Calculated properties

Y₂WO₆ (P2/c), V_O⁰, O-rich regime by r2SCAN -> E_f 5.6 eV
PdTi39N40 (Cm), neutral N vacancy, N-rich by r2SCAN -> E_f 0.5 eV
K8Sr8Sn8HCl39 (P1), neutral Sn vacancy, Sn-rich by r2SCAN+rVV10 -> E_f 1.1 eV
ordered NiGe₀.₂₅Si₀.₇₅ (P2₁/m), V_Ni⁰, Ni-rich regime by r2SCAN -> E_f 1.8 eV
Cr₃SnC₆SbTe₂ (P2₁/m), V_C⁰, C-rich regime by r2SCAN -> E_f 7.8 eV
PdPtIn₂ (P3̄m1), V_Pd⁰, Pd-rich regime by r2SCAN -> E_f 1.5 eV
NaScSe2 (R-3m), neutral Se vacancy, Se-rich by r2SCAN -> E_f 4.6 eV
ThGeO4 (I41/amd), neutral O vacancy, O-rich by r2SCAN -> E_f 4.2 eV
BeCo₃Al₈O₁₆ (P6₃mc), V_O⁰, O-rich regime by r2SCAN+U -> E_f 6.6 eV
Ti₂FeCo₃GaGe (Cmme), V_Fe⁰, Fe-rich regime by r2SCAN -> E_f 0.3 eV
Ir₁₉Al₁₆Si₂₆ (I4/mmm), V_Ir⁰, Ir-rich regime by r2SCAN -> E_f 0.4 eV
Ta₂₉AsN₅₀ (Cm), V_N⁰, N-rich regime by r2SCAN -> E_f 1.3 eV
La₃SbTe₃ (P2₁3), V_Te⁰, Te-rich regime by r2SCAN+rVV10 -> E_f 3.5 eV
B2 RhGa, V_Ga⁰, Ga-rich regime by r2SCAN -> E_f 0.7 eV
Mg35Mn4GeO40 (Cm), neutral Mn vacancy, Mn-rich by r2SCAN+U -> E_f -0.5 eV
Hf₇Nb₄₂Ge₂₃ (Pm), V_Nb⁰, Nb-rich regime by r2SCAN -> E_f 0.1 eV
NiTh(BO₃)₂ (R3̄), V_O⁰, O-rich regime by r2SCAN+U -> E_f 7.5 eV
Ca₃WO₆ (R3), V_O⁰, O-rich regime by r2SCAN+U -> E_f 6.0 eV
Sr₂AgAsTe (P6₃/mmc), V_Te⁰, Te-rich regime by r2SCAN+rVV10 -> E_f 4.4 eV
TiNiRh₂ (Cmcm), V_Ti⁰, Ti-rich regime by r2SCAN -> E_f 4.1 eV
Mg₂Ni₂Ta₂O₉ (P3̄c1), V_O⁰, O-rich regime by r2SCAN+U -> E_f 5.7 eV
Rh₂PtBi₂Sb (P6₃/mmc), V_Pt⁰, Pt-rich regime by r2SCAN+rVV10 -> E_f 0.4 eV
Sc₃Hf₄Co₆ (P4/m), V_Sc⁰, Sc-rich regime by r2SCAN -> E_f -0.1 eV
Hf7O8N4 (P-1), neutral Hf vacancy, Hf-rich by r2SCAN -> E_f 9.1 eV